Task: estimate the r2SCAN ΔSCF on r2SCAN+rVV10 geometries result for an N atom (in C9H23HfN3; bonded to 2 C and Hf) of the adsorbed product of the step O-Hf(NEtMe)3* + O → O-Hf(NEtMe)2(NMeCHMe)* + OH (earlier: Hf(NEtMe)4 binds at O-H and loses NEtMe as HNEtMe) on OH-terminated m-HfO2(-111) (terminal OH: 2.3 nm⁻², bridging OH: 2.3 nm⁻²) (areal coverage of 0.76 per square nanometer) (remark: its lab check passed, but had no case like this; the product may have lower forms).
Answer: core-level N 1s binding energy (from the vacuum level of the adsorbate-free surface, calibrated to one measured line) 402.96 eV

Q: What does PBEsol ΔSCF on r2SCAN+rVV10 geometries give for an N atom (in a molecule with no bond to the surface; bonded to 2 H and N) of intact adsorbed N2H4 on α-cristobalite SiO2(101) with OSiMe3 and OH coverages of 2.4 and 2.4 nm⁻² (areal coverage of 0.61 per square nanometer) (remark: its lab check passed, but had no case like this; one of several forms of this termination)?
A: The core-level N 1s binding energy (from the vacuum level of the adsorbate-free surface, calibrated to one measured line) is 404.62 eV.